## bare monoclinic ZrO₂(1̄11) substrate, ordered monolayer of the alcohol C8H18O (R-OH → RO* + H*, R = octyl, H* on a surface anion), 4.51 × 10¹⁴ molecules/cm², 2 per cell
rev-vdW-DF2 results
remark: not checked against measurements; protons moved, so the layer isn't quite the equation's product
reaction energy per molecule (from the uncoated surface and the gas, negative if favourable): -1.81 eV
reaction energy per area (from the uncoated surface and the gas, negative if favourable): -8.2 eV/nm²

## bare Pd(111) surface, ordered monolayer of the phosphonic acid C12H27O3P (R-PO(OH)2 → RPO3H* + ½ H2, R = dodecyl), 4.36 × 10¹⁴ molecules/cm², 2 per cell
optB88-vdW on rev-vdW-DF2 geometries results
remark: not checked against measurements; r2SCAN+rVV10's magnetism here may be an artefact; without spin, though the layer may be magnetic
reaction energy per molecule (from the uncoated surface and the gas, negative if favourable): -2.39 eV

## bare Ni(111) surface, ordered monolayer of the thiol C11H24S (R-SH → RS* + ½ H2, R = undecyl), 4.81 × 10¹⁴ molecules/cm², 1 per cell
r2SCAN+rVV10 on rev-vdW-DF2 geometries results
remark: not checked against measurements
reaction energy per molecule (from the uncoated surface and the gas, negative if favourable): -2.65 eV
work function of the uncoated surface: 5.00 eV

## clean NiAl(110) surface, ordered monolayer of the carboxylic acid C12H24O2 (R-COOH → RCOO* + ½ H2, R = undecyl), 4.33 × 10¹⁴ molecules/cm², 1 per cell
r2SCAN+rVV10 on rev-vdW-DF2 geometries results
remark: not checked against measurements
reaction energy per molecule (from the uncoated surface and the gas, negative if favourable): -2.34 eV
work function of the uncoated surface: 4.90 eV